Sr₂ScTaO₆ (C2/m, No. 12); DFT (r2SCAN); electron band mass: 0.71 m₀